Y3AlO6 [Cm] by DFT-PBEsol -> theoretical density 4.659 g cm⁻³, average distance from each atom to its closest neighbor 2.010 Å, unit cell dimension a 13.20 Å, unit-cell parameter b 3.457 Å, lattice constant c 6.096 Å, β angle of the conventional unit cell 92.93 °